First-principles data

film of TaB$_{2}$(10$\bar{1}$1) (P6/mmm) on NiO(100) (Fm$\bar{3}$m); r²SCAN+rVV10 (remark: this method failed a lab check: work of separation); interfacial work of separation 1.74 J m-2
film of Al(110) (Fm$\bar{3}$m) on BaS$_{3}$(101) (P$\bar{4}$2$_{1}$m); r²SCAN+rVV10 (remark: this method failed a lab check: work of separation); interfacial work of separation 1.08 J m-2
Te(10$\bar{1}$0) (P3$_{1}$21) grown on Si(100) (Fd$\bar{3}$m); r²SCAN+rVV10 with HSE06 band edges; valence band offset E$_{v}$(Te) − E$_{v}$(Si) 0.416 eV; conduction band offset E$_{c}$(Te) − E$_{c}$(Si) -0.288 eV
P21/c La2SiO5(100) on Pnnm RuP2(010); r²SCAN+rVV10; interfacial work of separation 0.873 J m-2; shortest interfacial contact distance 1.65 Å; interface dipole -2.92 eV
film of MgAu(100) (Pm$\bar{3}$m) on SiO$_{2}$(001) (P4$_{1}$2$_{1}$2); r²SCAN+rVV10; shortest interfacial contact distance 1.91 Å
film of TiAl$_{3}$(112) (I4/mmm) on YNbO$_{4}$(010) (C2/c), fit 2; r²SCAN+rVV10; shortest interfacial contact distance 1.92 Å; interface dipole 0.510 eV
YF$_{3}$(010) covered by Ni(111); r²SCAN+rVV10; interfacial spacing d 2.22 Å
I4/mmm WSi2(110) on Ibam SiS2(010); r²SCAN+rVV10 (remark: this method failed a lab check: work of separation); interfacial work of separation 0.634 J m-2
AlInN$_{2}$(010) (Pmc2$_{1}$) [wurtzite (10-10)] grown on TeO$_{3}$(01$\bar{1}$2) (R$\bar{3}$c); r²SCAN+rVV10 with HSE06 band edges; valence band offset E$_{v}$(AlInN$_{2}$) − E$_{v}$(TeO$_{3}$) 1.56 eV; conduction band offset E$_{c}$(AlInN$_{2}$) − E$_{c}$(TeO$_{3}$) 0.932 eV
P-6m2 NbN(10-10) on P42/mnm GeO2(100); r²SCAN+rVV10; shortest interfacial contact distance 2.05 Å; interface dipole -1.16 eV
film of ScSb(100) (Fm$\bar{3}$m) on PtP$_{2}$(100) (Pa$\bar{3}$); r²SCAN+rVV10; shortest interfacial contact distance 2.57 Å; interface dipole -1.11 eV
P-6m2 MoC(10-10) on P63/mmc CaIn2P2(0001); r²SCAN+rVV10 (remark: this method failed a lab check: work of separation); interfacial work of separation 2.32 J m-2